Within SevenNet-l3i5 (machine-learned potential), AuAsS₄ (space group #15) is found to have a Hill shear modulus of 7.94 GPa, a VRH-averaged elastic modulus E of 19.99 GPa, a Poisson's ratio (Hill) of 0.259, a longitudinal sound velocity v_l (polycrystalline) of 2.385 km s⁻¹, a polycrystalline transverse sound velocity of 1.360 km s⁻¹ and a Debye temperature (elastic) of 152.3 K.